- Br1 Cr1 La1 O4 (No. 12): DFT (r2SCAN) Bader partial charge averaged over La sites 2.24 e, Bader partial charge averaged over Cr sites 2.22 e, Bader partial charge averaged over Br sites -0.66 e, Bader partial charge averaged over O sites -0.95 e
- C$_{10}$H$_6$B$_2$N$_4$F$_4$ (C2/m, monoclinic): r2SCAN+rVV10 shifted to the HSE06 gap long-wavelength refractive index 1.73, high-frequency dielectric constant 3.00, optical constant n at 589 nm 1.77, Δn (long-wavelength limit) 0.546, birefringence Δn at 589 nm 0.603, ν$_d$ 26
- Sr3N2 (R-3): DFT (r2SCAN) CIE 1976 lightness 57, CIELAB red-green coordinate a* 1, CIE 1976 b* coordinate -2, C* value in CIELAB color space 2
- Sm$_2$PrRb$_3$Te$_6$ (C2/m, monoclinic): r2SCAN+rVV10 shifted to the HSE06 gap long-wavelength refractive index 2.48, high-frequency dielectric constant 6.16, optical constant n at 589 nm 2.81, Δn (long-wavelength limit) 0.168, birefringence Δn at 589 nm 0.316, energy at which direct absorption first reaches 1 per micrometre 2.67 eV